Calculated properties

crystal	symmetry	system	theory	result
YScO2(O2)	Cm	-	r2SCAN meta-GGA	r2SCAN high-frequency relative permittivity 4.19
ThIr3	Pm-3m	(111) surface	RPA, on RPBE's structures	RPA adsorption energy of CO -1.89 eV